DFT results

Within DFT-r2SCAN, iron molybdenum nitride (Fe2Mo3N6) [P63/mcm, No. 193] is found to have a net magnetic moment μ of 0.0 μB/atom.
Within r2SCAN+rVV10, PbP2O6 [P-1] is found to have a net magnetic moment μ of 0.0 μB/atom.
F6H6Li2O [P21/c, No. 14] was studied in r2SCAN+rVV10, where its net magnetic moment μ equals 0.0 μB/atom.
Within DFT-r2SCAN, hilgardite-type B5IO9Pb2 is found to have a net magnetic moment μ of 0.0 μB/atom.
Within DFT-r2SCAN, HfFe6Ga6 [Immm] is found to have a net magnetic moment μ of 1.1 μB/atom.
Within DFT-r2SCAN, CuFeSeTe [I212121, No. 24] is found to have a net magnetic moment μ of 0.0 μB/atom.
Within DFT-r2SCAN, CCaN2Si2 [Cm, No. 8] is found to have a net magnetic moment μ of 0.0 μB/atom.
Within DFT-PBE, MgInBr3 [Pnma] is found to have a net magnetic moment μ of 0.0 μB/atom.
Within DFT-PBE, barium platinum fluoride (BaPtF4) [I4/mcm, No. 140] is found to have a net magnetic moment μ of 0.0 μB/atom.
scandium platinum carbide (ScPtC) [F-43m, No. 216] was studied in DFT-r2SCAN, where its net magnetic moment μ equals 0.0 μB/atom.
Within DFT-PBE, MoSi2-type Al2Os is found to have a net magnetic moment μ of 0.0 μB/atom.
Within DFT-PBE, zirconium nickel germanide (ZrNiGe) [Pnma, No. 62] is found to have a net magnetic moment μ of 0.0 μB/atom.
cerium platinum oxide (CePt2O6) [P-31m, No. 162] was studied in DFT-r2SCAN, where its net magnetic moment μ equals 0.0 μB/atom.
Within DFT-HSE06, barium copper scandium selenide (BaCuScSe3) [Cmcm, No. 63] is found to have a net magnetic moment μ of 0.0 μB/atom.
lithium scandium silicide (Li6Sc3Si5) [Immm, No. 71] was studied in DFT-PBE, where its net magnetic moment μ equals 0.0 μB/atom.
Within r2SCANh, Mg2P2SnTe [P3, No. 143] is found to have a net magnetic moment μ of 0.0 μB/atom.